Crystal  Symmetry  Case  Functional  Remark  Net spin moment of the cell [μB]  Largest spin moment on one atom [μB]
GeSiC2  P3m1  neutral H interstitial, 36-atom cell  DFT (PBE)  -  1  0.144
InGaSb2  P3m1  neutral Sb vacancy (site 1 of 6), 36-atom cell  DFT (PBE)  doubtful  0.335  0.041
Rb₂Cs₂PCl  R3̄m  substitutional Se impurity at the Cl site (SeCl), 1-in-4 replacement  DFT (r2SCAN)  -  1  0.121
Cs2PtI6  Fm-3m  neutral Cs vacancy, 36-atom cell  DFT (PBE)  doubtful  0.000  0.000
MgMnO₃ ilmenite  -  neutral Mg antisite on the Mn site (MgMn), supercell of 40 atoms  DFT (PBEsol)  doubtful: the moment doesn't fit the electron count, so bands are partly filled on this k-mesh  1.143  2.623
GeCrTe₃  -  neutral Cr-site vacancy (VCr) in a sheet, supercell of 30 atoms  DFT (PBEsol)  doubtful: the moment doesn't fit the electron count, so bands are partly filled on this k-mesh  13  2.771
rock salt strontium oxide  Fm3̄m  neutral native Sr interstitial (Srᵢ), supercell of 32 atoms  DFT (r2SCAN)  doubtful  0.432  0.024
manganese sulfide  I4̄m2  substitutional Bi impurity at the Mn site (BiMn), 1-in-16 replacement  DFT (r2SCAN)  -  4  4.129
SnSiC₂  P3m1  substitutional Sb impurity at the Sn site (SbSn) (site 1 of 3), 1-in-9 replacement  mBJ  doubtful  0.125  0.010
Mg2GeSiO6  R3  neutral Ge vacancy, 40-atom cell  DFT (r2SCAN)  -  4  0.534
GaB₂As₃  P3m1  substitutional Si impurity at the B site (SiB) (site 1 of 2), 1-in-8 replacement  DFT (r2SCAN)  doubtful  0.432  0.024
MgHg₂STe₂  P3m1  substitutional vanadium impurity at the Mg site, 1-in-4 replacement  DFT (r2SCAN)  doubtful: the moment doesn't fit the electron count, so bands are partly filled on this k-mesh  2.779  2.321